First-principles data

At the HSE06 level, manganese monoxide (MnO) (space group R3̄m) shows a largest atomic moment of 4.24 μB, a magnetisation of 0.00 T and a lead of parallel spins over the best other order of -109 meV per magnetic atom. Experimentally, MnO (Fm-3m) has an ordered moment of 5 μB (for Mn, neutron diffraction).
At the r²SCAN+U level, Ti₂ReO₆ (space group P2₁/c) shows a largest atomic moment of 1.29 μB, a magnetisation of 0.00 T and a lead of parallel spins over the best other order of -126.6 meV per magnetic atom.
According to r2SCAN, BaRuO₄ (space group P2₁/c) has a largest atomic moment of 0.79 μB, a magnetisation of 0.00 T and a lead of parallel spins over the best other order of -5 meV per magnetic atom.
According to r2SCAN, NaCa₃Mn₈Si₈ (space group P4/mmm) has a largest atomic moment of 3.49 μB, a magnetisation of 0.00 T, a size of the spin polarisation at Fermi level of 0.00 % and a lead of parallel spins over the best other order of -192 meV per magnetic atom.
According to r2SCAN, Y₂Si₂B (space group Amm2) (remark: the magnetic order is undecided) has a largest atomic moment of 0.08 μB, a magnetisation of 0.03 T, a size of the spin polarisation at Fermi level of 26 % and a lead of parallel spins over the best other order of 4 meV per magnetic atom.
According to LDA, Hf₂FeRh₂Sn₂ (space group P4̄m2) has a largest atomic moment of 1.55 μB, a magnetisation of 0.00 T, a size of the spin polarisation at Fermi level of 0.00 % and a lead of parallel spins over the best other order of -50 meV per magnetic atom.
According to r2SCAN, Lu₂RuO₆ (space group Pbca) has a largest atomic moment of 0.90 μB, a magnetisation of 0.00 T and a lead of parallel spins over the best other order of -12 meV per magnetic atom.
According to r2SCAN, Sc₂FeRh₅B₂ (space group P4/mbm) has a largest atomic moment of 3.47 μB, a magnetisation of 0.42 T, a size of the spin polarisation at Fermi level of 8 % and a lead of parallel spins over the best other order of 47 meV per magnetic atom. Experiment gives Sc2FeRh5B2 (P4/mbm) a saturation moment per atom of 0.33 μB (ordered Ti3Co5B2 type, maximum measured value).